First-principles data

r²SCAN on r²SCAN+rVV10 geometries predicts that a surface O atom (bonded to H and Si, and to La of the adsorbate; 0.2 Å below the adsorbate-free surface's top heavy atom) beside the adsorbed product of the step O-La(C5H5)2* + O3 → O-La(C5H5)(C5H5O3)* (earlier: LaCp3 binds at O-H and loses Cp as CpH) on SiO2(101) (α-cristobalite, single SiOH: 4.9 nm⁻²) (adsorption density 0.61 nm⁻²) (remark: the product may have lower forms) has a Bader effective charge of oxygen in the ground state of -1.50 e and a net Bader charge of the core-ionized oxygen atom, core-hole charge included of -0.89 e.
r²SCAN on r²SCAN+rVV10 geometries gives an O atom (in HO2; bonded to O, and to Zn of the surface; accepting an H bond from O) of reacted H2O2 (split into HO2 (on Zn) and H (on O)) on hydroxylated w-ZnO(0001) with a bridging OH coverage of 5.6 nm⁻² (adsorption density 0.92 nm⁻²) (remark: the slab has an unscreened polarization field; other products may be lower) a Bader effective charge of oxygen in the ground state of -0.65 e.
r²SCAN gives O bound to the Nb vacancy in Nb4N3 (I4/mmm) (the lowest of the inequivalent Nb sites, O next to 5 Nb, host N displaced off the lattice sites) a Bader charge on O of -1.36 e and a QTAIM atomic basin volume of O of 10.9 Å^3.
r²SCAN on r²SCAN+rVV10 geometries gives an O atom (in C3NiO3; bonded to C; one of 3 alike) of the adsorbed product of the step Ni(CO)4 → Ni(CO)3* + CO on hydroxylated α-Al2O3(0001) surface with 15.3 bridging OH groups per nm² (adsorption density 0.73 nm⁻²) (remark: the product may have lower forms) a Bader effective charge of oxygen in the ground state of -1.16 e and a difference between the highest and lowest initial-state O 1s shifts of like atoms of 0.15 eV.
r²SCAN predicts that a nearest-neighbor Mg(Zr)–Nb(Zr) pair in monoclinic zirconium dioxide (q = -1) has a Q_O (Bader, single atom at r = 0.5 Å from the defect centre) of -1.19 e, a Q_O (Bader, single atom at r = 2.3 Å from the defect centre) of -1.26 e, a Bader charge on a single O atom at 2.5 Å from the defect centre, the lower of 2 distinct values there of -1.38 e, a q_Bader(O) for one atom 2.5 Å from the defect center (higher of 2 distinct values at this distance) of -1.25 e, a Q_Zr (Bader, single atom at r = 2.7 Å from the defect centre) of 2.65 e and an O Bader charge averaged over 3 atoms located 2.9 Å from the center of the defect of -1.33 e.
r²SCAN on r²SCAN+rVV10 geometries predicts that a surface O atom (bonded to H and 2 Hf, and to Ti of the adsorbate; 1.0 Å below the adsorbate-free surface's top heavy atom) beside the adsorbed product of the step O-H* + Ti(OiPr)4 → O-Ti(OiPr)3* + iPrOH on hydroxylated (-111) surface of monoclinic HfO2 (2.3 terminal OH/nm², 2.3 bridging OH/nm², 2.3 H2O/nm²) (adsorption density 0.76 nm⁻²) (remark: the product may have lower forms) has a Bader effective charge of oxygen in the ground state of -1.31 e and a net Bader charge of the core-ionized oxygen atom, core-hole charge included of -0.87 e.
r²SCAN on r²SCAN+rVV10 geometries predicts that a surface O atom (bonded to 4 Mg, and to Si of the adsorbate; 0.7 Å above the adsorbate-free surface's top heavy atom) beside the adsorbed product of the step Si2Cl6 → SiCl3* + SiCl3* (SiCl3 = trichlorosilyl) on bare MgO(100) (coverage 0.71 per nm²) (remark: the product may have lower forms) has a Bader effective charge of oxygen in the ground state of -1.67 e and a net Bader charge of the core-ionized oxygen atom, core-hole charge included of -0.98 e.
r²SCAN on r²SCAN+rVV10 geometries predicts that an O atom (in C5HCuF6O2; bonded to C and Cu; one of 2 alike) of the adsorbed product of the step Si-H* + Cu(hfac)2 → Si-Cu(hfac)* + Hhfac on Si(100)-(2×1) with the dangling bond of every dimer atom saturated by one H (adsorption density 0.85 nm⁻²) (remark: the product may have lower forms; less sure, as electrons probably drifted into a level that the hole pulls down) has a net Bader charge of the core-ionized oxygen atom, core-hole charge included of -0.72 e and a ΔN_Bader of the adsorbate (core-hole state minus ground state, overestimates charge transfer) of 0.27.
r²SCAN gives Hf on Ga's site next to interstitial O in beta-Ga2O3 (C2/m) (charge +1, on the Ga site with 6 O at 1.94 to 2.07 Å and the O site with 3 Ga at 1.84 to 1.94 Å, atom: O with 1 O at 1.54 Å, 1 Ga at 2.05 Å and 1 Hf at 2.12 Å, part of the defect) a ground-state partial charge on oxygen from Bader analysis of -0.67 e.
r²SCAN on r²SCAN+rVV10 geometries predicts that an O atom (in NO2; bonded to N, and to Cu of the surface; one of 2 alike) of reacted HNO3 (split into NO2 (on Cu) and OH (on Cu)) on adsorbate-free Cu(111) (adsorption density 1.14 nm⁻²) (remark: other products may be lower) has a Bader effective charge of oxygen in the ground state of -0.64 e, a net Bader charge of the core-ionized oxygen atom, core-hole charge included of -0.48 e and a ΔN_Bader of the adsorbate (core-hole state minus ground state, overestimates charge transfer) of 0.74.
r²SCAN on r²SCAN+rVV10 geometries predicts that an O atom (in C2H8NOSn; bonded to H and Sn) of the adsorbed product of the step (O)2Sn(NMe2)2* + H2O → (O)2Sn(NMe2)(OH)* + HNMe2 (earlier: Sn(NMe2)4 binds at O-H and loses NMe2 as HNMe2, then the grafted group loses NMe2 as HNMe2 to another O-H) on hydroxylated rutile SnO2(110) with 4.7 terminal and 4.7 bridging OH per nm² (adsorption density 0.78 nm⁻²) (remark: one NMe2 had taken a further hydrogen beforehand, which the equation doesn't show; the product may have lower forms) has a Bader effective charge of oxygen in the ground state of -1.25 e, a net Bader charge of the core-ionized oxygen atom, core-hole charge included of -0.76 e and a ΔN_Bader of the adsorbate (core-hole state minus ground state, overestimates charge transfer) of 0.25.
r²SCAN on r²SCAN+rVV10 geometries gives an O atom (in C5H4F3O2, which has no bond to the surface; bonded to C; accepting 2 H bonds from N; one of 2 alike) of reacted trifluoroacetylacetone (enol) (split into C5H4F3O2 (with no bond to the surface) and H (on N)) on β-Si3N4(0001) (6.0 NH2/nm², 6.0 NH/nm²) (adsorption density 0.67 nm⁻²) (remark: other products may be lower) a Bader effective charge of oxygen in the ground state of -1.23 e, a net Bader charge of the core-ionized oxygen atom, core-hole charge included of -0.73 e, a ΔN_Bader of the adsorbate (core-hole state minus ground state, overestimates charge transfer) of 0.10 and a difference between the highest and lowest initial-state O 1s shifts of like atoms of 0.06 eV.
r²SCAN on r²SCAN+rVV10 geometries gives an O atom (bonded to C and Ti, and to Ru of the surface; one of 3 alike) of intact adsorbed Ti(OiPr)4 on adsorbate-free Ru(0001) (adsorption density 0.63 nm⁻²) a Bader effective charge of oxygen in the ground state of -1.15 e, a net Bader charge of the core-ionized oxygen atom, core-hole charge included of -0.73 e and a ΔN_Bader of the adsorbate (core-hole state minus ground state, overestimates charge transfer) of 0.59.
r²SCAN gives a nearest-neighbor Al(Sc)–Zr(Sc) pair in C-type scandia (charge state -1, on the Sc site with 6 O neighbors at 2.12 Å and the Sc site with 6 O neighbors at 2.08–2.16 Å) a Q_O (Bader, single atom at r = 4.2 Å from the defect centre) of -1.38 e, a Q_Sc (Bader, single atom at r = 4.6 Å from the defect centre) of 1.93 e, a Q_O (Bader, single atom at r = 4.7 Å from the defect centre) of -1.38 e, a Q_Sc (Bader, single atom at r = 4.7 Å from the defect centre) of 2.06 e and a Q_Sc (Bader, single atom at r = 5.5 Å from the defect centre) of 2.07 e.
r²SCAN on r²SCAN+rVV10 geometries gives an O atom (bonded to Si and Ge of the surface) of reacted RuO4 (split into O2Ru (on Ge and Si), O (on Si) and O (on Ge and Si)) on dimer-reconstructed Si0.5Ge0.5(100) bearing OH on Si and H on Ge in all dimers, in an alternating left-right pattern along the row (adsorption density 0.82 nm⁻²) (remark: one random arrangement of the alloy; other products may be lower) a Bader effective charge of oxygen in the ground state of -1.46 e, a net Bader charge of the core-ionized oxygen atom, core-hole charge included of -0.88 e and a ΔN_Bader of the adsorbate (core-hole state minus ground state, overestimates charge transfer) of 0.39.
r²SCAN on r²SCAN+rVV10 geometries gives a surface O atom (bonded to O and 5 La; 3.5 Å below the adsorbate-free surface's top heavy atom) beside reacted XeF2 (split into Xe (with no bond to the surface) and 2 × F (on La)) on hydroxylated h-La2O3(0001) with 10.0 OH nm⁻² (adsorption density 0.83 nm⁻²) (remark: one of several forms of this termination; the surface is metastable, as it has a lower form; other products may be lower; a little less sure, as it converged slowly) a net Bader charge of the core-ionized oxygen atom, core-hole charge included of -0.45 e.
r²SCAN on r²SCAN+rVV10 geometries gives a surface O atom (bonded to 2 Ta; accepting an H bond from N; 1.9 Å below the adsorbate-free surface's top heavy atom) beside reacted Hf(NMe2)4 (turned into C8H26HfN4 (with H2 from the slab, on O)) on amorphous Ta2O5 surface at a coverage of 4.7 OH per nm² (adsorption density 0.79 nm⁻²) (remark: one small patch, and a learned potential made the glass; the surface is metastable, as it has a lower form; other products may be lower) a Bader effective charge of oxygen in the ground state of -1.19 e and a net Bader charge of the core-ionized oxygen atom, core-hole charge included of -0.73 e.
r²SCAN on r²SCAN+rVV10 geometries gives a surface O atom (bonded to 2 Ti, and to Si of the adsorbate; 0.9 Å below the adsorbate-free surface's top heavy atom) beside intact adsorbed SiH2Cl2 on hydroxylated anatase TiO2(001) surface (4.7 terminal OH/nm²) (adsorption density 0.78 nm⁻²) (remark: the real surface's full reconstruction is left out; partly dissociated, with a bond stretched by over 18%) a Bader effective charge of oxygen in the ground state of -1.43 e and a net Bader charge of the core-ionized oxygen atom, core-hole charge included of -0.87 e.
r²SCAN gives La(Zr) in zircon-type ZrSiO4 (charge -1, atom: O with 1 Si at 1.60 Å, 1 Zr at 2.16 Å and 1 La at 2.32 Å, 2.3 Å from the defect) a ground-state partial charge on oxygen from Bader analysis of -1.49 e and a defect-induced change in the Bader charge on oxygen of -0.01 e.
r²SCAN predicts that one oxygen atom introduced into the amorphous W2C structure (one structural model, energetically preferred site, distances to W: 2.08, 2.14, 2.14, 2.15 Å) (remark: a learned potential made the glass) has an O Bader charge of -1.19 e, a rough estimate of the partial volume of oxygen of 6.1 Å^3 and a max. host atom displacement (W moves most) of 1.45 Å.
r²SCAN on r²SCAN+rVV10 geometries predicts that a surface O atom (bonded to 3 Cu, and to Al of the adsorbate; 0.4 Å below the adsorbate-free surface's top heavy atom) beside reacted AlMe2Cl (split into CH3AlCl (on Cu and O) and CH3O (with O from the slab, with no bond to the surface)) on bare Cu2O(111) (coverage 0.81 per nm²) (remark: another termination may be more stable; the surface is metastable, as it has a lower form; other products may be lower) has a Bader effective charge of oxygen in the ground state of -1.34 e and a net Bader charge of the core-ionized oxygen atom, core-hole charge included of -0.86 e.
r²SCAN gives Ni(Ti) in tetragonal STO (I4/mcm) (q = 0) an O Bader charge averaged over 6 atoms located 1.9 Å from the center of the defect of -1.20 e, a Sr Bader charge averaged over 8 atoms located 3.3 Å from the center of the defect of 1.63 e and a Q_Ti (Bader, single atom at r = 3.9 Å from the defect centre) of 2.29 e.
r²SCAN gives a nearest-neighbor Ga(In)–Si(In) pair in cubic indium(III) oxide (In site (6 × O, 2.13–2.23 Å), q = +1) a Q_O (Bader, single atom at r = 1.3 Å from the defect centre) of -1.49 e, a Q_O (Bader, single atom at r = 1.5 Å from the defect centre) of -1.28 e, a Q_O (Bader, single atom at r = 2.3 Å from the defect centre) of -1.50 e, a Q_O (Bader, single atom at r = 2.5 Å from the defect centre) of -1.50 e, a Q_O (Bader, single atom at r = 2.7 Å from the defect centre) of -1.29 e and a Q_O (Bader, single atom at r = 2.8 Å from the defect centre) of -1.29 e.
r²SCAN predicts that a nearest-neighbor Ga(Hf)–Ta(Hf) pair in ordered Hf0.5Zr0.5O2 (Pc) (0 charge state, polar o-phase, Hf and Zr ordered on alternate (001) planes) has an O Bader charge averaged over 2 atoms located 3.3 Å from the center of the defect of -1.31 e, a Q_O (Bader, single atom at r = 3.4 Å from the defect centre) of -1.31 e, a Q_O (Bader, single atom at r = 3.7 Å from the defect centre) of -1.28 e, a Q_O (Bader, single atom at r = 3.8 Å from the defect centre) of -1.31 e, a Q_O (Bader, single atom at r = 4.9 Å from the defect centre) of -1.32 e and a Q_Zr (Bader, single atom at r = 4.9 Å from the defect centre) of 2.68 e.
r²SCAN (VASP) gives Sb-site O at the (111) ISF in indium antimonide (InSb) (F-43m) (q = +1) a net atomic charge of O from Bader analysis, site nearest the fault plane of -1.1 e, a distance from O on the site closest to the fault plane to its nearest In neighbor of 2.218 Å, an off-center displacement of O at the site closest to the fault plane of 0.70 Å, a Bader charge on O in the bulk-like region far from the fault of -1.1 e, a shortest O–In bond length far from the fault of 2.221 Å and an off-site shift Δr(O) at a site remote from the fault of 0.63 Å.
r²SCAN on r²SCAN+rVV10 geometries predicts that an O atom (in CO; bonded to C) of the adsorbed product of the step Ru(dmbd)(CO)3 → Ru(dmbd)(CO)2* + CO* (dmbd = 2,3-dimethylbutadiene) on p(2×2)-O/Pt(111) (0.25 ML, fcc hollow) (adsorption density 0.94 nm⁻²) (remark: the program warned about the relaxation's electronic state; the product may have lower forms) has a Bader effective charge of oxygen in the ground state of -1.11 e, a net Bader charge of the core-ionized oxygen atom, core-hole charge included of -0.70 e and a ΔN_Bader of the adsorbate (core-hole state minus ground state, overestimates charge transfer) of 0.95.